Computed values

rhombohedral AlGa3P3As in R3m, rhombohedral | SCAN (remark: doubtful: it includes the strain energy of another functional's geometry) | ΔEf: -0.50 eV/atom
Sn3Se4S2 in P-1 | PBE+D3(BJ) | ΔEf: -0.43 eV/atom
rhombohedral InAl2ScO6 in R3, rhombohedral | MACE-MPA-0+D3(BJ) (machine-learned potential) | ΔEf: -2.93 eV/atom
Ge2TeSe, isolated sheet | DFT-PBE | ΔEf: -0.11 eV/atom
monoclinic In2Mg5 in C2/m, monoclinic | PET-MAD-S 1.6 (machine-learned potential) (remark: doubtful) | ΔEf: -0.14 eV/atom
Pd4Te3S5 in R3 | PW91 (remark: doubtful: it includes the strain energy of another functional's geometry) | ΔEf: -0.19 eV/atom
monoclinic Ir2SbAsS2 in P21, monoclinic | PET-OMAD-S+D3(BJ) (machine-learned potential) | ΔEf: -0.64 eV/atom
triclinic GaScGeSiO7 in P1, triclinic | SevenNet-l3i5 (machine-learned potential) | ΔEf: -2.41 eV/atom
CoAg3 in Pm-3m | MACE-MPA-0 (machine-learned potential) (remark: not the ground state) | ΔEf: 0.35 eV/atom
ilmenite cadmium titanate in R-3, rhombohedral | DFT (LDA) | ΔEf: -2.58 eV/atom [experimental value: formation enthalpy = -1186.6 kJ/mol (hexagonal, 298 K)]
Co4Pt2TiNiAl8 in Imm2 | DFT-r2SCAN (remark: doubtful: it includes the strain energy of another functional's geometry) | ΔEf: -0.60 eV/atom
Ga2Al2Sb3P in P3m1 | DFT (LDA) (remark: doubtful: it includes the strain energy of another functional's geometry) | ΔEf: -0.18 eV/atom
Sc3PO7 in R3m | DFT (LDA) | ΔEf: -3.52 eV/atom
hexagonal ZnSnN2 (zinc tin nitride) in P-6m2, hexagonal | PBE+D3 (remark: doubtful: it includes the strain energy of another functional's geometry) | ΔEf: 0.32 eV/atom
GeSb2Se4 in R3m, sheet, 1 layer | PET-OMat-S (machine-learned potential) (remark: doubtful: it includes the strain energy of another functional's geometry) | ΔEf: -0.23 eV/atom
monoclinic Sn2ZrHfS8 in Pm, monoclinic | r²SCAN+D3(BJ)-ATM | ΔEf: -1.21 eV/atom
orthorhombic TiZr2HfO8 in Cmm2, orthorhombic | rSCAN (remark: doubtful: it includes the strain energy of another functional's geometry) | ΔEf: -3.68 eV/atom
Si2CSn in Cm | DFT-PBEsol | ΔEf: 0.45 eV/atom
monoclinic HfBaGe2Cl in Cc, monoclinic | PET-OMat-S (machine-learned potential) | ΔEf: -0.81 eV/atom
NaBiCl4 in C2/m | PET-OMAD-S+D3(BJ) (machine-learned potential) | ΔEf: -1.36 eV/atom
gamma-TaNO | DFT-PBE (remark: doubtful: it includes the strain energy of another functional's geometry) | ΔEf: -2.03 eV/atom
rhombohedral Hf4C3N in R-3m, rhombohedral | DFT (LDA) (remark: doubtful: it includes the strain energy of another functional's geometry) | ΔEf: -1.31 eV/atom
HgLiTe in Pnma | DFT-PBE | ΔEf: -0.50 eV/atom
Pb4CdTe5 in I4/m | DFT-r2SCAN | ΔEf: -0.48 eV/atom
rhombohedral InAlGa2O6 in R3, rhombohedral | SevenNet-l3i5 (machine-learned potential) | ΔEf: -2.01 eV/atom
monoclinic PdFeSi2 in P21, monoclinic | DFT (LDA) (remark: doubtful: it includes the strain energy of another functional's geometry) | ΔEf: -0.52 eV/atom
triclinic CdZn3Se4O12 in P-1, triclinic | DFT-PBEsol | ΔEf: -1.09 eV/atom
monoclinic HgZn3Mg4Se2Te6 in Cm, monoclinic | DFT-PBE | ΔEf: -0.68 eV/atom
Bi2TeSe in P3m1 | PET-MAD-S 1.6+D3(BJ) (machine-learned potential) | ΔEf: -0.31 eV/atom
rhombohedral NbTi3N4 in R-3m, rhombohedral | WC (remark: doubtful: it includes the strain energy of another functional's geometry) | ΔEf: -1.96 eV/atom
Li4ZrTiO6 in C2 | DFT-PBEsol | ΔEf: -2.78 eV/atom
orthorhombic AlGa2NAs2 in Imm2, orthorhombic | DFT-PBE (remark: doubtful: it includes the strain energy of another functional's geometry) | ΔEf: -0.31 eV/atom